Computed values

## F₃O₃ReZn (space group Pmn2₁)
HSE results
theoretical E_gap: 4.82 eV